[r²SCAN] Ta2Nb2C3, (11-20) slab, about 8 Å thick (on the ordered crystal's own axes), with V for the outermost Ta (remark: doubtful): vacuum work function = 3.76 eV
[r²SCAN+D3(BJ)-ATM] Ti4Cu3Al in P4mm, No. 99, neutral Cu monovacancy (site 3 of 3), 32-atom cell, from the pure elements: E_f = 1.33 eV
[HLE16] ordered Ga0.875Al0.125P in Pm, No. 6, neutral H interstitial, 32-atom cell: calculated maximum gap around the Fermi energy = 1.253 eV, calculated gap between the highest occupied and lowest unoccupied levels = 0.653 eV
[PET-OMat-S (machine-learned potential)] Cs2PtI2Br2 in Pmm2, No. 25: ΔE_f = -1.21 eV atom⁻¹
[MS-B86bl] NbWGe2Si2 in P4mm, No. 99, neutral Si monovacancy (next to 1 Ge, 1 Nb, 4 Si and 4 W), 24-atom cell: density of electronic states g(E) within roughly 0.4 eV on either side of the Fermi level = 0.382 states/eV per atom
[PET-OMat-S (machine-learned potential)] Sc5GeSe5 in C2/m, No. 12: polycrystalline shear modulus in the Voigt-Reuss-Hill approximation = 45.32 GPa, E_Hill = 111.0 GPa, polycrystalline Poisson's ratio ν (Hill average) = 0.225, speed of sound (longitudinal, polycrystalline) = 5.219 km s⁻¹, v_t (polycrystal) = 3.109 km s⁻¹, Θ_D (elastic) = 364.1 K
[optB88-vdW] BaSO4 in Pnma, (100) surface, 4.4 Å film: E_vac − E_VBM = 6.42 eV
[r²SCAN] CaCu2Zn9 in P6/mmm, No. 191, neutral Cu interstitial, 36-atom cell, from the pure elements: E_f = 0.49 eV
[GGA-PBEsol] B20 PdAl: ΔE_f = -0.94 eV atom⁻¹ [experiment: PdAl (phase not stated): formation enthalpy -39 kcal/mol (298 K)]
[HSE] Zr8C4O in P-4m2, No. 115, neutral Zr interstitial, 26-atom cell, from the pure elements (remark: doubtful: it includes the strain energy of another functional's geometry): E_f = 5.52 eV
[MACE-MPA-0 (machine-learned potential)] MgTa3Fe8 in P3m1, No. 156, neutral Fe monovacancy (site 4 of 4), 36-atom cell, from the pure elements: E_f = 2.23 eV
[r²SCAN] LiNbO2 in P63/mmc, Mg substituting for Li, 1 in 8: calculated maximum gap around the Fermi energy = 1.865 eV, calculated gap between the highest occupied and lowest unoccupied levels = 0.000 eV
[HSE] BaGeAs2 (110) surface in I-42d, No. 122, 7.9 Å film: calculated lowest direct bandgap = 1.636 eV
[GGA-PBEsol] Mg4La3 in I4/mmm, No. 139: volume = 28.0 Å³/atom
[EAM (force field)] Co4CuAg5Al4 in P-1, No. 2: polycrystalline shear modulus in the Voigt-Reuss-Hill approximation = 42.28 GPa, E_Hill = 114.4 GPa, max. Γ phonon freq. (computed cell) = 314.5 1/cm, polycrystalline Poisson's ratio ν (Hill average) = 0.353, speed of sound (longitudinal, polycrystalline) = 4.973 km s⁻¹, v_t (polycrystal) = 2.373 km s⁻¹
[HSE] Ta3C2 (11-20) surface in R-3m, No. 166, 7.8 Å film: vacuum work function = 3.47 eV
[HSEsol] Sc4Ru2GaSn in R-3m, No. 166, neutral Sn monovacancy, 32-atom cell: density of electronic states g(E) within roughly 0.4 eV on either side of the Fermi level = 0.388 states/eV per atom
[N12-SX] FrCdP (100) surface in P4/nmm, No. 129, 9.0 Å film: E_vac − E_VBM = 3.01 eV
[PET-MAD-S 1.6 (machine-learned potential)] Ba2F5 in Ibam, No. 72: polycrystalline shear modulus in the Voigt-Reuss-Hill approximation = 21.04 GPa, E_Hill = 56.10 GPa, polycrystalline Poisson's ratio ν (Hill average) = 0.333
[r²SCAN+D3(BJ)-ATM] TiRu3O8 in P2/m, No. 10, neutral O monovacancy (site 4 of 4), 48-atom cell, from the pure elements: E_f = 4.09 eV
[r²SCAN] CrNi4 (001) surface in I4/m, No. 87, 5.2 Å film: density of electronic states g(E) within roughly 0.2 eV on either side of the Fermi level = 1.371 states/eV per atom, electron spin polarization in an energy window around E_F = -16.43 %, largest local magnetic moment (spin contribution) = 3.691 μ_B
[HSE06+D3(BJ)] MoReS3Se in Pmm2, No. 25, Bi substituting for Re (next to 4 S and 2 Se), 1 in 4 (remark: doubtful: it includes the strain energy of another functional's geometry): energy of substitution = 3.21 eV
[r²SCAN+SOC] Hf4NbC5 in C2/m, No. 12, Sc substituting for Hf (site 1 of 2), 1 in 12: density of electronic states g(E) within roughly 0.4 eV on either side of the Fermi level = 0.199 states/eV per atom
[r²SCAN] LaRh2Cu4 in I4/mmm, No. 139, neutral Rh-on-Cu antisite, 28-atom cell: average outward displacement of the defect's nearest neighbors = 0.022 Å, largest atomic shift in the host crystal = 0.046 Å
[GGA-PBEsol] SrGeV2O8 in C2/m, (100) surface, 8.4 Å film: surface formation energy = 1.75 J m-2
[rVV10] InSb2Se in R3m, No. 160, nanosheet, 3 layers: density of electronic states g(E) within roughly 0.2 eV on either side of the Fermi level = 0.433 states/eV per atom
[HSE] TaNbVW in F-43m, No. 216: density of electronic states g(E) within roughly 0.2 eV on either side of the Fermi level = 1.032 states/eV per atom, mean Fermi speed = 6.138 10⁵ m/s
[HSE] BaAu2SiSe4 in I222, No. 23, Sn substituting for Si, 1 in 4: energy of substitution = 0.40 eV
[HISS] double perovskite La2CoPtO6: conduction-band effective mass = 1.47 m_e
[PET-OMAD-S (machine-learned potential)] Hf4MoGe3 (101) surface in I4/mcm, No. 140, 7.0 Å film: surface formation energy = 1.94 J m-2
[PET-OMat-S (machine-learned potential)] HfNbNiGe2 in C2/m, No. 12: volume = 16.0 Å³/atom
[HSE] Cu3Au-type TiPt3, Ir substituting for Ti, 1 in 8: energy of substitution = 4.81 eV